Calculated properties

Within PBEsol ΔSCF on r2SCAN+rVV10 geometries, a Si atom (in Cl5Si2; bonded to 3 Cl and Si) of reacted Si2Cl6 (split into Cl5Si2 (on Si) and Cl (on Si)) on bare Si(100), with buckled dimers (p(2×2)) (coverage 0.85 per nm²) (remark: its lab check passed, but had no case like this; other products may be lower) is found to have a core-level Si 2p3/2 binding energy (from the vacuum level of the adsorbate-free surface, calibrated to one measured line) of 107.66 eV and a core-level Si 2p3/2 binding-energy shift (relative to the substrate's own line) of 3.32 eV.

A Si atom (in C4H11OSi; bonded to O and 2 C, and to O of the surface) of the adsorbed product of the step O-H* + SiMe3(OEt) → O-SiMe2(OEt)* + CH4 on α-cristobalite SiO2(101) with 4.9 single silanols per nm² (coverage 0.61 per nm²) was studied in r2SCAN ΔSCF on r2SCAN+rVV10 geometries (remark: its lab check passed, but had no case like this; the product may have lower forms), where its core-level Si 2p3/2 binding energy (from the vacuum level of the adsorbate-free surface, calibrated to one measured line) equals 107.60 eV, its core-level Si 2p3/2 binding-energy shift (relative to the substrate's own line) equals -1.04 eV, its initial-state part of the Si 2p3/2 shift (relative to the substrate's own line) equals -0.90 eV and its final-state (screening) part of the Si 2p3/2 shift (relative to the substrate's own line) equals -0.14 eV.